An O atom (bonded to 1 Ga and 3 Zn; 3.26 Å from the defect) at an O vacancy with one H 2.4 Å away (charge -1; as H on metal; the missing O was bonded to 1 Ga and 2 Zn; the metals nearest to the vacant site are Ga at 1.4 Å, Zn at 1.6 Å, Zn at 1.7 Å, Ga at 3.3 Å and Ga at 3.4 Å) in Ga-Zn-O in the amorphous phase (Ga:Zn at. ratio 1:1) was studied in r2SCAN (remark: such values missed their lab check; a learned potential made the glass; metals trap two of the electrons), where its quadrupole coupling C_Q of ¹⁷O equals -2.38 MHz and its field-gradient asymmetry η equals 0.61.

the reaction Cu(hfac)2* → Cu(hfac)* + hfac* on Al-terminated θ-CuAl2(001) precovered with 10.9 H per nm² (1.83 nm² cell, hfac: hexafluoroacetylacetonate) was studied in harmonic transition-state theory on optB88-vdW//rev-vdW-DF2 (remark: the same calculation in rev-vdW-DF2 missed its lab check on clean surfaces' barriers; the saddle has no imaginary mode on a rigid slab; the surface itself rearranges; the layer rearranges into a higher form than its reference, and a lower one may exist; may be too fast, as any rise to the separated fragments isn't counted), where its log10 of the reaction probability per collision from the gas (300 °C, if the layer doesn't block it) equals 0.0.

the reaction NiCp(NO)* → Ni(Cp)* + NO* on Ni/Si-terminated NiSi(111) precovered with 5.2 CH3 per nm² (1.16 nm² cell) was studied in optB88-vdW//rev-vdW-DF2 (remark: the same calculation in rev-vdW-DF2 missed its lab check on clean surfaces' barriers; the layer rearranges into a higher form than its reference, and a lower one may exist), where its energy of the transition state relative to the gas-phase reactant equals -0.59 eV and its energy of the transition state less that on the clean surface, both relative to the gas equals 1.98 eV.

Within r2SCAN+rVV10 on rev-vdW-DF2 geometries, an ordered monolayer of the phosphonic acid C7H9O3P (R-PO(OH)2 → RPO3H* + ½ H2, R = benzyl) on bare Rh(111) surface (remark: not checked against measurements; a small difference, which magnifies errors) is found to have a reaction energy per added molecule (on going from 3.22 to 4.02 per nm², negative if favourable) of -2.1 eV and a reaction energy per added molecule (on going from 4.02 to 4.60 per nm², negative if favourable) of -1.3 eV.